Simulation summary

| Crystal | Case | Method | Remark | Isotropic hyperfine interaction with the ²⁹Si nucleus [MHz] | Silicon-29 dipolar hyperfine coupling constant (A∥ − A_iso)/2 [MHz] |
|---|---|---|---|---|---|
| silicon (Si) | interstitial Au, charge 0, spin 1/2, about Td symmetry, nucleus: Si with 4 Si at 2.35 to 2.44 Å and 1 Au at 2.77 Å, 2.77 Å from the atom with the most spin, mean of 6 alike | HSE06 | this charge is never the stable one; probably depends on the cell's size; the isotropic part lacks core polarization | -22.7 | 0.17 |